First-principles data

## PbTeO3 (P41)
DFT (r2SCAN) results
ε_elec from r2SCAN: 5.13

## stannite Cu2ZnSiTe4 (I-42m)
DFT (r2SCAN) results
ε_elec from r2SCAN: 10.83